{"compound": "Y4ScAg5", "space_group": "P4/mmm", "system": "(110) face, 5.0 Å film", "method": "HSE06", "remark": "doubtful: it includes the strain energy of another functional's geometry", "surface energy σ [J/m²]": 1.1}
{"compound": "CdHgSSe", "space_group": "P3m1", "system": "(11-20) face, 4.2 Å film", "method": "PET-OMat-S+D3(BJ) (machine-learned potential)", "surface energy σ [J/m²]": 0.3}
{"compound": "CrIr5", "space_group": "Amm2", "system": "(110) face, 6.9 Å film", "method": "PET-OMat-S (machine-learned potential)", "surface energy σ [J/m²]": 2.9}
{"compound": "Hf5Se4", "space_group": "I4/m", "system": "(110) face, 14.6 Å film", "method": "PET-MAD-S 1.6 (machine-learned potential)", "surface energy σ [J/m²]": 0.7}
{"compound": "MoCr4", "space_group": "I4/m", "system": "(100) face, 12.9 Å film", "method": "HSE06", "remark": "doubtful: it includes the strain energy of another functional's geometry", "surface energy σ [J/m²]": 3.6}
{"compound": "CaNiSi2", "space_group": "Cmcm", "system": "(001) face, 7.8 Å film", "method": "LDA", "remark": "doubtful: it includes the strain energy of another functional's geometry", "surface energy σ [J/m²]": 1.5}
{"compound": "Sc4AgZn", "space_group": "P4/mmm", "system": "(110) face, 9.2 Å film", "method": "HSE06", "remark": "doubtful: it includes the strain energy of another functional's geometry", "surface energy σ [J/m²]": 1.1}
{"compound": "YCuZn", "space_group": "P-62m", "system": "(10-10) face, 6.1 Å film", "method": "HSE06", "remark": "doubtful: it includes the strain energy of another functional's geometry", "surface energy σ [J/m²]": 1.4}
{"compound": "Rb4KF5", "space_group": "I4/mmm", "system": "(100) face, 3.9 Å film", "method": "SevenNet-l3i5+D3(BJ) (machine-learned potential)", "surface energy σ [J/m²]": 0.4}
{"compound": "Ca2Ga3Al", "space_group": "Cm", "system": "(010) face, 6.7 Å film", "method": "PBEsol", "surface energy σ [J/m²]": 1.0}
{"compound": "V2Au", "space_group": "C2/m", "system": "(001) face, 17.7 Å film", "method": "MACE-MPA-0 (machine-learned potential)", "surface energy σ [J/m²]": 1.4}
{"compound": "Cu2Al", "space_group": "P-3m1", "system": "(11-20) face, 8.2 Å film", "method": "MS-B86bl", "remark": "doubtful: it includes the strain energy of another functional's geometry", "surface energy σ [J/m²]": 1.4}
{"compound": "Sr2CuO2ClI", "space_group": "I4mm", "system": "(100) face, 7.9 Å film", "method": "HISS", "remark": "doubtful: it includes the strain energy of another functional's geometry", "surface energy σ [J/m²]": 0.7}
{"compound": "V2AlN", "space_group": "R-3m", "system": "(11-20) face, 7.1 Å film", "method": "HSE06", "remark": "doubtful: it includes the strain energy of another functional's geometry", "surface energy σ [J/m²]": 2.2}
{"compound": "Sc4Pd2AuGa", "space_group": "R-3m", "system": "(10-10) face, 4.0 Å film", "method": "HSE06", "remark": "doubtful: it includes the strain energy of another functional's geometry", "surface energy σ [J/m²]": 1.4}
{"compound": "V3Mo2Cr4", "space_group": "P-3m1", "system": "(10-10) surface, 14.4 Å film", "method": "HSE06", "remark": "doubtful: it includes the strain energy of another functional's geometry", "surface energy σ [J/m²]": 3.6}
{"compound": "Pb4SnS3Se2", "space_group": "Cm", "system": "(010) surface, 4.2 Å film", "method": "HSE06", "surface energy σ [J/m²]": 0.1}
{"compound": "KTl", "space_group": "P63/mmc", "system": "(10-10) face, 13.9 Å film", "method": "r²SCAN+SOC", "remark": "doubtful: it includes the strain energy of another functional's geometry", "surface energy σ [J/m²]": 0.4}
{"compound": "Cd5STe4", "space_group": "R3m", "system": "(11-20) face, 9.0 Å film", "method": "SevenNet-0 (machine-learned potential)", "surface energy σ [J/m²]": 0.1}
{"compound": "PrAu2Si2", "space_group": "I4/mmm", "system": "(100) surface, 8.5 Å film", "method": "MACE-MPA-0 (machine-learned potential)", "surface energy σ [J/m²]": 1.0}
{"compound": "Ti2Nb2CN3", "space_group": "P4/mmm", "system": "(110) surface, 10.8 Å film", "method": "MACE-MPA-0 (machine-learned potential)", "surface energy σ [J/m²]": 1.3}
{"compound": "TaFe", "space_group": "Pm-3m", "system": "(110) face, 8.6 Å film", "method": "HISS", "remark": "doubtful: it includes the strain energy of another functional's geometry", "surface energy σ [J/m²]": 2.9}
{"compound": "Sc5CoAg4", "space_group": "P4/mmm", "system": "(101) face, 9.6 Å film", "method": "PBEsol", "surface energy σ [J/m²]": 1.5}
{"compound": "La2RuCo3", "space_group": "P63/mmc", "system": "(10-10) face, 8.9 Å film", "method": "PBEsol", "surface energy σ [J/m²]": 1.3}
{"compound": "AgZn2AlSe4", "space_group": "I-42m", "system": "(100) surface, 5.8 Å film", "method": "vdW-DF-cx", "remark": "doubtful: it includes the strain energy of another functional's geometry", "surface energy σ [J/m²]": 0.8}
{"compound": "BaV2F6", "space_group": "P-31m", "system": "(11-20) face, 5.5 Å film", "method": "r2SCAN", "remark": "not the ground state", "surface energy σ [J/m²]": 0.7}
{"compound": "Ti2VO6", "space_group": "Pnnm", "system": "(100) face, 9.3 Å film", "method": "CHGNet 0.3.0 (machine-learned potential)", "surface energy σ [J/m²]": 0.5}
{"compound": "Y3Si", "space_group": "Pnma", "system": "(010) face, 9.0 Å film", "method": "SevenNet-l3i5 (machine-learned potential)", "surface energy σ [J/m²]": 0.7}
{"compound": "BaPdS2", "space_group": "Cmcm", "system": "(110) face, 5.7 Å film", "method": "LDA", "remark": "doubtful: it includes the strain energy of another functional's geometry", "surface energy σ [J/m²]": 0.5}
{"compound": "L12-ordered Au3Cu", "system": "(311) face, 6.0 Å film", "method": "EAM (force field)", "surface energy σ [J/m²]": 1.5}
{"compound": "YPdNiIn", "space_group": "F-43m", "system": "(110) face, 9.3 Å film", "method": "N12", "remark": "doubtful: it includes the strain energy of another functional's geometry", "surface energy σ [J/m²]": 1.2}
{"compound": "RbKSc2As2O", "space_group": "I4mm", "system": "(100) face, 8.7 Å film", "method": "r2SCAN", "surface energy σ [J/m²]": 0.8}